Computed values

Within scalar-relativistic ωB97M-V, an isolated pair of neutral Mg and Os atoms (lowest electronic state found, relative to the separate atoms) (remark: not checked against measurements) is found to have an interatomic potential at 0.6 Å of 728.5 eV, an interatomic potential at 0.7 Å of 428.4 eV and an interatomic potential at 0.8 Å of 265.7 eV.